## tetragonal (P42/nmc) ZrO2 with Ba on 3.12% of the cation sites and compensating vacancies on 1.56% of the O sites, clamped to the polar phase's (111) plane at -1% biaxial strain, in its own lowest orientation, one quasi-random Zr31BaO63 cell
DFT-r2SCAN results
remark: not checked against measurements
shortest axis of the pseudocubic unit cell: 5.119 Å
middle pseudocubic lattice parameter: 5.125 Å
longest edge of the pseudocubic cell: 5.260 Å

## AlN glass, one Kr atom, at one cell's lowest site, centred 2.15 Å from the nearest atom of the undisturbed glass, closest contact Kr to N 2.49 Å
r²SCAN+rVV10 results
remark: not checked against measurements; a learned potential made the glass
insertion energy (from the gas phase, negative when bound): 4.76 eV
ZPE correction to the solution energy: 0.03 eV

## a-SiO2 with a surface OH coverage of 4.1 per nm², MoO2Cl2 adsorbed on a full inhibitor layer of tris(dimethylamino)(methyl)silane (bound by SiMe(NMe2)3 + H* → SiC5H15N2* + C2H7N; 1.4 per nm²), less one molecule per cell,, 1.45 nm² cell
HSE06-D3(BJ)//r²SCAN+rVV10 results
remark: not checked against measurements; one patch of a glass that a learned potential made; the slab has a lower form
molecular ΔE_ads (negative for binding): -0.97 eV

## gallium(III) phosphide (GaP), H(P), neutral, H relaxed off the site, like an interstitial beside a vacancy, 1e20 defects/cm³
r²SCAN + T-matrix and Boltzmann transport results
remark: this method missed its lab check
lattice contribution to thermal conductivity at room temperature including boundary scattering with Lb = 20 nm: 5.34 W/m·K
lattice contribution to thermal conductivity at room temperature including boundary scattering with Lb = 100 nm: 9.82 W/m·K
lattice contribution to thermal conductivity at room temperature including boundary scattering with Lb = 1000 nm: 17.3 W/m·K

## the reaction CHNH* → CH* + NH* on Si-terminated NiSi2(111)
rev-vdW-DF2 results
remark: this method missed its lab check; the surface itself rearranges
ETS − EIS, with the adsorbed reactant as initial state: 1.87 eV

## gaseous PCl2(SH), name: dichloro(sulfanyl)phosphine
binary-encounter-Bethe (BEB) theory on Hartree-Fock orbitals with an ωB97M-V threshold results
remark: not checked against measurements
total electron-impact ionization cross section at 70 eV: 13.0 Å²
total electron-impact ionization cross section at 100 eV: 12.3 Å²
total electron-impact ionization cross section at 200 eV: 9.39 Å²
total electron-impact ionization cross section at 500 eV: 5.32 Å²
total electron-impact ionization cross section at 1000 eV: 3.17 Å²

## cubic hafnium mononitride (HfN) [Fm-3m, No. 225], random distribution of Cl on the N sublattice, 5.8 per 100 lattice sites, or 12% of the N sites
r²SCAN on PBEsol geometries results
Fermi-level DOS per atom: 0.32 states/(eV atom)

## an isolated pair of neutral Si and Co atoms, lowest electronic state found, relative to the separate atoms
scalar-relativistic Hartree-Fock results
remark: not checked against measurements
interatomic potential at 1.1 Å: 38.25 eV
interatomic potential at 1.2 Å: 25.46 eV
interatomic potential at 1.3 Å: 17.32 eV
interatomic potential at 1.4 Å: 11.97 eV
interatomic potential at 1.5 Å: 8.416 eV
interatomic potential at 1.6 Å: 5.585 eV

## tetragonal (P42/nmc) HfO2:Bi with Bi at a cation-site fraction of 12.5% and compensating V_O at an O-site fraction of 3.12%, stress-free, one quasi-random Hf28Bi4O62 cell
DFT-PBEsol results
remark: not checked against measurements; the tetragonal cell is distorted, and is tetragonal only on average
average high-frequency dielectric constant ε∞: 5.42

## the gas-phase reaction TiMe3 → TiMe2 + Me
PBE0-D3(BJ) results
bond strength as the dissociation enthalpy at T = 298 K: 260.8 kJ/mol
molar reaction entropy Δ_rS_m at 298 K and 1 bar: 141 J/(mol K)

## hydroxylated α-Al2O3(0001), with 15.3 bridging OH per nm², O atom (bonded to C; accepting 2 H bonds from O) of intact adsorbed CF3COOH, coverage 0.73 per nm²
PBEsol ΔSCF on r²SCAN+rVV10 geometries results
remark: its lab check passed, but had no case like this; partly dissociated, with a bond stretched by over 18%
O 1s core-level binding energy (CLBE, from the surface's pre-adsorption vacuum level, aligned to one measured peak): 536.73 eV
O 1s CLS relative to the substrate component: 2.39 eV

## PH3 adsorbed on silicon (100)-(2×1) with one NH2 and one H on every dimer, the NH2 groups lined up on the same side of the row, coverage 0.85 per nm², intact
r²SCAN+rVV10 results
shortest adsorbate-surface P(ads)···H(surf) contact (non-bonded): 2.85 Å
largest change in P–H bond distance upon adsorption: -0.004 Å

## HCOOH* + O* -> HCOO* + OH* on Ru (0001)
harmonic transition-state theory on optB88-vdW//rev-vdW-DF2 results
remark: the same calculation in rev-vdW-DF2 missed its lab check on barriers
log10 of the forward rate constant in site⁻¹ s⁻¹ at 200 °C and unit coverages: 9.4
log10 of the forward rate constant in site⁻¹ s⁻¹ at 300 °C and unit coverages: 10.1
log10 of the forward rate constant in site⁻¹ s⁻¹ at 400 °C and unit coverages: 10.6
log10 of the backward rate constant in site⁻¹ s⁻¹ at 300 °C and unit coverages: 7.1

## fragmentation of surface-bound Al(CH3CH(CH2)CH3)F into AlF and CH3CH(CH2)CH3 adsorbates on the aluminum-terminated (110) facet of Al3Ti
r²SCAN+rVV10//rev-vdW-DF2 results
remark: the same calculation in rev-vdW-DF2 missed its lab check; the top lies below the separated reactants or products
ETS − EIS, with the adsorbed reactant as initial state: 0.50 eV

## interstitial H near the interface of monoclinic ZrO2(001) on amorphous SiO2, 0.9 Å into the amorphous SiO2 from interface 1, bonded to 1 O at charge +1, bonded to 1 Si at charge -1
DFT-HSE06 results
remark: one site in one model; includes a wider rearrangement of the stack; its depth differs with its charge; this method missed its lab check; includes rebonding
ΔQ (+1/-1): 18.9 amu^½ Å

## dissociation of adsorbed MoO(NH3)Cl3 into adsorbed MoO(NH2)Cl3 and H on Mo/N-terminated β-Mo2N(001)
rev-vdW-DF2 results
stretched N-H bond length in the TS geometry (bond breaking): 1.39 Å
rigid-slab imaginary frequency at the first-order saddle point, given as a positive number: 1182 cm-1
net Bader charge of the adsorbate at the transition state: -1.32 e
zero-point energy correction to the forward activation energy: -0.17 eV